* fcc Ag, uniaxial strain ε = -1% along [110]: DFT (r2SCAN) crystal density 10.39 g/cm³, mean NN distance 2.873 Å, distance from silver to the closest atom in its first coordination shell 2.873 Å, longest Ag–neighbour distance in the first coordination sphere 2.907 Å, average lateral strain 0.375 %; vs measured: unstrained Ag (Fm-3m): density = 10.5 g/cm³ (bulk)